DFT results

Cl6HgK2U (R3) / r2SCAN+U / magnetisation μ0M 0.062 T